{"compound": "chalcopyrite copper indium sulfide", "space_group": "I-42d, #122", "system": "+1.5% [110] uniaxial strain", "method": "CHGNet 0.3.0 (machine-learned potential)", "total energy per atom referenced to zero strain [meV/atom]": 0.369, "uniaxial tensile stress (negative in compression) [GPa]": 0.345}